{"compound": "GeSe2", "space_group": "P63mc", "method": "rVV10", "remark": "doubtful: it relaxed to a cell whose proportions differ from the given one's by over 8%", "N(E) within ~0.2 eV of EF [states/eV per atom]": 0.355}